First-principles data

Crystal	System	Theory	Remark	PL FWHM (300 K, hole capture, initial charge 0) [eV]
triclinic La$_2$W$_2$O$_9$	F-for-O substitution (F$_\text{O}$), Wyckoff site 2i, x = 0.23, y = 0.82, z = 0.09	r2SCAN with HSE06 band edges	further charges may be stable	0.68